First-principles data

monoclinic HgPb2Sn3Te6 (space group C2/m, monoclinic); PBEsol; E_f -0.27 eV atom⁻¹